{"formula": "Na2CeBiS4", "sg": "P2/m", "xc": "HSE06", "theoretical E_g (direct) [eV]": 2.76}
{"formula": "WMoSe3S", "sg": "P-6m2", "xc": "r2SCAN + spin-orbit coupling", "remark": "The undoped crystal's own electrons and holes change the coefficient by 10 μV/K or more up to 10¹⁸ per cm³ at 600 K and up to 10¹⁹ at 900 K, and the second set's often at heavier doping and lower temperature too. Those values, of which some even have their sign reversed, hang on the gap, and on giving electrons and holes the same relaxation time. r2SCAN usually makes a gap too narrow. HSE06 gives these bands a gap of 0.79 eV", "Seebeck coefficient S_c of the undoped material at room temperature [μV K⁻¹]": 1267, "Seebeck coefficient S_c of the undoped material at 600 K [μV K⁻¹]": 717}
{"formula": "Li2MnHf2Se6", "sg": "C2/m", "xc": "r2SCAN + spin-orbit coupling", "orbital contribution to the Mn magnetic moment with spins oriented along [0.85 −0.08 1] [Bohr magnetons]": 0.014, "orbital contribution to the Mn magnetic moment with spins oriented along [0.31 1 0.13] [Bohr magnetons]": 0.012}
{"formula": "double perovskite Sr2GdIrO6", "case": "Ir-193 Moessbauer spectrometry", "xc": "r2SCAN", "iridium quadrupole splitting Δ [mm/s]": 1.49, "Ir-site V_zz [×10²¹ V/m²]": 8.38, "asymmetry parameter of the electric field gradient at Ir": 0.99}
{"formula": "monoclinic Bi2Te2O5(TeO3)2", "case": "p-type carriers", "xc": "r2SCAN + spin-orbit coupling", "remark": "The holes are so heavy that they may hop rather than move in bands, which the calculation assumes", "Seebeck coefficient α for a doping density of 1e+18/cm³ at 900 K [μV K⁻¹]": 778, "Seebeck coefficient α for a doping density of 1e+19/cm³ at 900 K [μV K⁻¹]": 579, "Seebeck coefficient α for a doping density of 1e+20/cm³ at 900 K [μV K⁻¹]": 381, "Seebeck coefficient α for a doping density of 1e+21/cm³ at 900 K [μV K⁻¹]": 184}
{"formula": "NaMoO2", "sg": "P2/c", "xc": "r2SCAN+U", "theoretical energy band gap [eV]": 3.5}
{"formula": "LiAg2PbF8", "sg": "P1", "xc": "r2SCAN shifted to the HSE06 gap", "static refractive index n(0)": 2.06, "electronic dielectric constant": 4.29, "index of refraction at 589 nm": 1.45, "optical birefringence (λ → ∞)": 0.584, "optical birefringence at 589 nm": 0.520, "direct absorption edge (α = 1 μm⁻¹) [eV]": 1.22}
{"formula": "La2IrPd", "sg": "Amm2", "xc": "r2SCAN", "Ir-site V_zz [×10²¹ V/m²]": 8.95, "asymmetry parameter of the electric field gradient at Ir": 0.53, "absolute value of eQV_zz/h at the iridium nucleus [MHz]": 177, "highest-frequency Ir NQR line [MHz]": 92.4}
{"formula": "Mg2PdO4", "sg": "Cmmm", "case": "p-type carriers", "xc": "HSE06 + spin-orbit coupling", "Seebeck coefficient α for a doping density of 1e+18/cm³ at 900 K [μV K⁻¹]": 812, "Seebeck coefficient α for a doping density of 1e+19/cm³ at 900 K [μV K⁻¹]": 614, "Seebeck coefficient α for a doping density of 1e+20/cm³ at 900 K [μV K⁻¹]": 418, "Seebeck coefficient α for a doping density of 1e+21/cm³ at 900 K [μV K⁻¹]": 239}
{"formula": "CrTa2O6", "sg": "C2/m", "xc": "r2SCAN+U shifted to the HSE06 gap", "direct absorption edge (α = 10 μm⁻¹) [eV]": 3.49}
{"formula": "Pd3Au4Al4", "sg": "Immm", "case": "197Au Mössbauer spectrum", "xc": "r2SCAN", "gold quadrupole splitting Δ [mm/s]": -2.09, "Au-site V_zz [×10²¹ V/m²]": -18.8, "asymmetry parameter of the electric field gradient at Au": 0.53}
{"formula": "Ba2SrWO6", "sg": "R-3", "case": "vanadium-on-W substitution, optimal growth conditions for forming the defect", "xc": "r2SCAN with HSE06 band edges", "formation energy in the +2 charge state with the Fermi level at the valence band maximum [eV]": -0.51, "formation energy in the +1 charge state with the Fermi level at the valence band maximum [eV]": 0.32, "formation energy in the 0 charge state with the Fermi level at the valence band maximum [eV]": 2.10}
{"formula": "BaCaSnSb2", "sg": "Cmc2_1", "xc": "r2SCAN+rVV10", "rms vibrational amplitude of Ba in the a direction at 298 K [Å]": 0.121, "RMS atomic displacement (Ba, b axis, 298 K) [Å]": 0.119, "rms thermal displacement of Ba atoms parallel to c at 298 K [Å]": 0.129, "rms vibrational amplitude of Ca in the a direction at 298 K [Å]": 0.162, "RMS atomic displacement (Ca, b axis, 298 K) [Å]": 0.125, "rms thermal displacement of Ca atoms parallel to c at 298 K [Å]": 0.201}
{"formula": "C12H11Cl2HgNOS", "sg": "P-1", "xc": "r2SCAN+rVV10", "Hg-site V_zz [×10²¹ V/m²]": -50.8, "asymmetry parameter of the electric field gradient at Hg": 0.42}
{"formula": "VNi12As3", "sg": "P4/mmm", "xc": "r2SCAN + spin-orbit coupling", "magnetocrystalline anisotropy energy [meV per magnetic atom]": 0.035}
{"formula": "Fe3Rh2Pd3", "sg": "Pmmm", "xc": "r2SCAN + spin-orbit coupling", "magnetic anisotropy constant K [MJ/m³]": 0.37, "magnetocrystalline anisotropy energy [meV per magnetic atom]": 0.086, "μ₀H_a [T]": 0.68, "magnetic hardness parameter κ": 0.50, "upper limit of the energy product [kJ/m³]": 365}